compound  system  functional  remark  adsorbate binding energy Eb (more negative = stronger binding) [eV]
SiH4 adsorbed on Si(100)-(2×1), with one Br on each dimer atom  coverage 0.85 per nm², intact  CCSD(T)-corrected RPA+rSE//r²SCAN+rVV10  not checked against measurements  -0.16